{"compound": "PtRu2Ta", "space_group": "P4/mmm", "method": "r²SCAN", "Fermi-level density of states g(E_F) in the presence of SOC [per eV per atom]": 0.71, "cohesive energy per atom with spin-orbit coupling (SOC) [eV atom⁻¹]": 6.72}
{"compound": "BaAgIn2Pb", "space_group": "I4mm", "method": "r²SCAN", "Fermi-level density of states g(E_F) in the presence of SOC [per eV per atom]": 0.24}
{"compound": "IrAl4Ge", "space_group": "I41/amd", "method": "r²SCAN", "Fermi-level density of states g(E_F) in the presence of SOC [per eV per atom]": 0.27}
{"compound": "Pd3Yb2Ge5", "space_group": "Ibam", "method": "r²SCAN", "Fermi-level density of states g(E_F) in the presence of SOC [per eV per atom]": 1.03}